Q: What does HSE06 give for InS₃Sc (space group I4₁/amd)?
A: The calculated lowest direct bandgap is 2.45 eV, the calculated band gap including spin-orbit coupling is 2.42 eV, the ρ is 3.63 g/cc and the decomposition energy ΔEd (compound minus competing phases) is 23 meV per atom.